| Compound | Space group | Case | Theory | Remark | Result |
|---|---|---|---|---|---|
| single gas-phase pair of neutral Ne and Tl atoms | - | lowest-lying state found, measured from the free-atom dissociation limit | scalar-relativistic Hartree-Fock | not checked against measurements | pair interaction energy at an interatomic distance of 0.25 Å 7800.1 eV; pair interaction energy at an interatomic distance of 0.3 Å 5014.1 eV; pair interaction energy at an interatomic distance of 0.35 Å 3385.9 eV; pair interaction energy at an interatomic distance of 0.4 Å 2377.5 eV; pair interaction energy at an interatomic distance of 0.45 Å 1711.9 eV; pair interaction energy at an interatomic distance of 0.5 Å 1252.7 eV |
| H3O⁺-assisted cleavage of the Si–N bond of Si(NHSiH3)2(NH2)-NHSiH3 (a Si3N4 model cluster) by HF in water | - | with 3 extra water molecules treated explicitly, 1 mol L⁻¹ preassembled etchant, via an associative pathway | r2SCAN-D4/SMD//B3LYP-D4 | this method missed its lab check; the change with temperature is unreliable; probably overstates the barrier, as another protonated group would leave first; ωB97M-V's Si-N barriers are far below those from measured etch rates | log10 of the per-bond transition state theory rate in s⁻¹ at 80 °C with 1 M preformed etchant complex 8.0 |
| non-crystalline In–Ga–Zn oxide with [In]:[Ga]:[Zn] = 1:3:2 | - | Ga atom (bonded to 4 O; 3.01 Å from the defect) at an O vacancy holding one H (charge +1; as H on metal; the missing O was bonded to 2 In and 1 Ga; nearest metals Ga at 1.8 Å, In at 2.1 Å, In at 2.2 Å, Ga at 3.1 Å and Ga at 3.2 Å) | LAK on r2SCAN geometries | such values missed their lab check; a learned potential made the glass; the sign means little, as η is near 1 | ⁷¹Ga quadrupole coupling constant (C_Q) 20.5 MHz |
| clean Ru(0001) surface | - | O atom (bonded to C, and to Ru of the surface) of intact adsorbed CF3COOH, areal coverage of 0.99 per square nanometer | PBEsol ΔSCF on r2SCAN+rVV10 geometries | not checked against measurements | ΔE_B(O 1s) relative to C-bonded O in CF3COOH gas with the surface's pre-adsorption work function added -3.85 eV |
| gaseous Ga2(tBu)4(CH5N2)2 (CH5N2 has SMILES CN[NH-]) | - | from the crystal with space group P21/c, 4 formula units per primitive cell | rev-vdW-DF2 | - | permanent dipole moment 0.00 D; average Ga-C bond distance 2.035 Å; average Ga-N bond distance 2.064 Å |
| gas-phase RuCl3Br fragmenting into RuCl3 and atomic bromine | - | - | ωB97M-V//ωB97X-D3(BJ) | not checked against measurements; a ground state's spin is unsure | bond dissociation energy (BDE) at 0 K 1.82 eV |
| ordered Hf0.5Zr0.5O2 | Cmmm | Bi incorporated on the Hf sublattice | hybrid DFT (HSE06) | - | nearest-neighbour Bi–O distance, charge state +1 2.07 Å; distance of the Bi atom from the lattice site, charge +1 0.00 Å; nearest-neighbour Bi–O distance, charge state -1 2.25 Å; distance of the Bi atom from the lattice site, charge -1 0.01 Å |
| amorphous Al2SiO5 (a-Al2SiO5) | - | - | r2SCAN+rVV10 | a learned potential made the glass | volumetric mass density 2.85 g/cm³ |
| NiAl(110) (clean surface) | - | surface Ni atom (bonded to 6 Al and 4 Ni, and to Sn of the adsorbate; 0.2 Å below the adsorbate-free surface's top heavy atom) beside reacted SnCl4 (split into Cl3Sn (on Al and Ni) and Cl (on Al and Ni)), areal coverage of 1.08 per square nanometer | r2SCAN+rVV10 | other products may be lower | length of the shortest nickel–aluminum bond 2.39 Å; distance from Ni to its farthest bonded Al neighbor 2.52 Å; shortest Ni–Ni bond 2.75 Å; longest Ni-Ni bond distance 3.02 Å; r(Ni_surf–Sn_ads) 2.59 Å |
| a-InGaO (In:Ga = 3:1) | - | In atom (bonded to 6 O; 3.85 Å from the defect) at an O vacancy holding one H (charge -1; as H on metal; the missing O was bonded to 4 In; nearest metals Ga at 1.6 Å, In at 2.2 Å, In at 2.3 Å, In at 2.6 Å and In at 3.7 Å) | DFT (r2SCAN) | not checked against measurements; a learned potential made the glass; it may ionize in a larger cell; metals trap two of the electrons, and in HSE06 such forms are almost never as stable as charge +1; without the cell's charged background, about 0.2 eV higher per unit of positive charge; with the core hole its sign may differ | initial-state In 1s core-level shift (CLS) from the mean In binding energy in the defect-free film 0.18 eV; defect-induced initial-state shift in the In 1s binding energy of the same atom 0.08 eV |
| the reaction ScI3* + AlH2* → AlH2I* + ScI2* on Al/Sc-terminated Al3Sc(111) | - | - | rev-vdW-DF2 | - | r(Sc···I) of the scissile bond in the transition structure 4.64 Å; forming I-Al bond distance at the TS 2.54 Å; rigid-slab imaginary frequency at the first-order saddle point, given as a positive number 43 cm^-1; net adsorbate charge at the transition state from Bader analysis -0.35 e; ZPE difference between transition state and initial state -0.01 eV |
| amorphous Si3N4 with 4.3 × 10¹⁴ F/cm² and 4.3 × 10¹⁴ NH/cm² | - | reaction N-H* + MoF6 → N-MoF5* + HF, 1.16 nm² of surface per supercell | r2SCAN+rVV10 | one patch of a glass that a learned potential made; the slab has a lower form | q_Bader of the reacting H atom at the transition state 0.63 e; q_Bader of the reacting Mo atom at the transition state 3.09 e; q_Bader of the reacting F atom at the transition state -0.69 e |
| ideal flat Al-terminated RuAl(100) surface in the CsCl-type phase, free of adsorbates | - | 1×1 surface unit cell | r2SCAN + Boltzmann transport | this method missed its lab check on pure metals | drift-momentum loss fraction 1 − p on electron scattering (specular = 0) 0.014; slope of film resistivity versus inverse thickness per surface, thick-film limit 0.12 μΩ cm nm; diffuse scattering fraction 1 - p before relaxation (0 for specular scattering) 0.059; thickness-normalised excess resistivity Δρ·d for one surface of a thick film, 100% diffuse scattering 8.33 μΩ cm nm |
| H_O in orthorhombic Hf0.5Zr0.5O2 between TiN(111) electrodes with 5.6 extra O per nm² | - | N = 6.3×10¹³ cm⁻², 1.2 Å from the electrode's outermost plane at interface 2, site with 3 Ti and 1 Zr bonds | hybrid DFT (HSE06) | one site in one model; run without spin; not checked against measurements | E^f at E_F of the metal electrode, vs. H2 and O2 molecules 5.04 eV |
| low quartz (silica) | - | Sn–B defect pair (Sn_Si–B_Si), charge 0, spin 1/2, about C1 symmetry, nucleus: Sn with 4 O at 1.90 to 1.97 Å, part of the defect, 1.97 Å from the atom with the most spin | hybrid DFT (HSE06) | - | local spin population from Voronoi analysis -0.001 electrons; s contribution to the site's PAW-sphere spin magnetisation -0.004 electrons; l = 1 component of the spin population in the atom's PAW sphere -0.005 electrons; d-projected spin magnetization within the atom's PAW sphere 0.007 electrons; f component of the site's PAW-sphere spin magnetisation 0.003 electrons |
| CH2CCH–NiSi(010) adsorption system (nickel/silicon surface termination, Miller indices in the b < a < c setting) | - | - | r2SCAN+rVV10//rev-vdW-DF2 | the same calculation in rev-vdW-DF2 missed its lab check | formation energy (reference species: CH4(g), H2(g)) 2.66 eV |
| gas-phase ion-pair formation e⁻ + MoO2(OEt) → MoO(OEt)⁺ + O⁻ + e⁻ | - | - | CCSD(T)//ωB97X-D3(BJ) | not checked against measurements; some of this molecule's thresholds have a large triples correction | thermodynamic threshold energy at 0 K 12.66 eV |
| diamond-cubic Ge | Fd-3m | O on Ge's site, in its lowest form at each charge | DFT (r2SCAN) | - | relaxation volume (charge state -1, electron reservoir at the VBM) -10.7 Å3; relaxation volume in charge state -1 with the Fermi level at the conduction band minimum -18.1 Å3; (dE_f/dε_∥)_min over orientations, (001) biaxial strain, tension positive, q = -1, E_F = E_VBM -3 meV/%; (dE_f/dε_∥)_max over orientations, (001) biaxial strain, tension positive, q = -1, E_F = E_VBM 192 meV/%; rate of change of the formation energy with uniaxial-stress tensile strain along [110], q = -1, Fermi energy at the valence band edge, lowest value over orientations -1 meV/%; formation energy change per unit tensile strain under [110] uniaxial stress, highest value over orientations, q = -1, E_F at the valence band maximum 132 meV/% |
| α-alumina | R-3c | Co interstitial, net magnetization 2 μB (q = +3), 3 μB (q = +2), metastable geometry for q = +3 | DFT (r2SCAN) | a lower electronic state was found | total mass-weighted distortion ΔQ (+3/+2) 1.21 amu^½ Å; largest shift in atomic position between the relaxed +3 and +2 charge states 0.11 Å |
| cyclo[C(CH3)(SiI)CHCHCHCH] adsorbed on Si-terminated ZrSi2(021) (axes c < a < b) | - | - | RPBE//rev-vdW-DF2 | the same calculation in rev-vdW-DF2 missed its lab check | energy of formation from CH4(g), SiH4(g), HI(g) and H2(g) 6.87 eV |
| the gas-phase reaction Zn(iBu)Cl → ZnHCl + Me2C=CH2 | - | - | CCSD(T)//PBE0-D3(BJ) | not checked against measurements | enthalpy of activation at 298 K (one step) 195.3 kJ/mol |
| amorphous InGaZnO4 (cooled at 270 K/ps) | - | O atom (neighbours Ga at 1.91 Å (which has 4 O), Zn at 1.97 Å (4 O), Zn at 2.05 Å (5 O), In at 2.63 Å (6 O); 1.75 Å from the defect) at an O vacancy (charge +2; the missing O was bonded to 1 In, 1 Ga and 1 Zn; nearest metals Ga at 1.7 Å, Zn at 2.4 Å, In at 2.9 Å, Zn at 3.1 Å and In at 3.6 Å), 1 eV broadening, energy scale calibrated to ZnO's measured peak | r2SCAN with half a core hole | such values missed their lab check; a learned potential made the glass; the structure isn't a minimum in HSE06 | E_onset (O K-edge, σ = 0.25 Mb) 531.57 eV; centre of gravity of the oxygen K-edge X-ray absorption spectrum over 528–548 eV 538.50 eV; O K-edge NEXAFS peak position (1st of 2) 535.8 eV; O K-edge NEXAFS peak energy (2nd peak out of 2) 541.7 eV |
| non-crystalline In–Ga–Zn oxide with [In]:[Ga]:[Zn] = 3:2:1 | - | 102 O atoms, defect-free, melt-quenched sample 1 | DFT (r2SCAN) | not checked against measurements; a learned potential made the glass | initial-state O 1s core-electron binding energy (CEBE) relative to the mean of all O atoms, averaged across the 19 with bonds to 2 In and 1 Ga -0.05 eV; initial-state O 1s core-electron binding energy (CEBE) relative to the mean of all O atoms, averaged across the 7 with bonds to 2 In and 2 Ga 0.48 eV; mean initial-state O 1s BE shift from the all-site mean for the 7 sites with 2 In, 1 Ga and 1 Zn nearest neighbours 0.10 eV; initial-state O 1s core-electron binding energy (CEBE) relative to the mean of all O atoms, averaged across the 4 with bonds to 2 In and 1 Zn -0.48 eV; initial-state O 1s core-electron binding energy (CEBE) relative to the mean of all O atoms, averaged across the 8 with bonds to 3 In -0.39 eV; initial-state O 1s core-electron binding energy (CEBE) relative to the mean of all O atoms, averaged across the 12 with bonds to 3 In and 1 Ga 0.01 eV |
| zb-AlN:Ca,Ti with Ca on 16.7% and Ti on 16.7% of cation sites | - | unstressed, disorder represented by a single Al32Ca8Ti8N48 quasirandom cell | DFT (r2SCAN) | not checked against measurements | a 4.548 Å |